We ran HSE06 on Fe replacing Al (Fe_Al) in AlN (charge 0, spin 5/2, about C3v symmetry) and found that its net unpaired spin on all aluminum atoms combined is 0.12 electrons, its net unpaired spin on all iron atoms combined is 4.12 electrons and its net unpaired spin on all nitrogen atoms combined is 0.76 electrons.
We ran r2SCAN on HSE06 geometries on a C–Ca defect pair (C_Al–Ca_Al) in alpha-Al₂O₃ [#167] (charge -1, spin 1/2, about C1 symmetry) and found that its net unpaired spin on all aluminum atoms combined is 0.03 electrons, its net unpaired spin on all carbon atoms combined is 0.70 electrons, its net unpaired spin on all calcium atoms combined is 0.00 electrons and its net unpaired spin on all oxygen atoms combined is 0.26 electrons.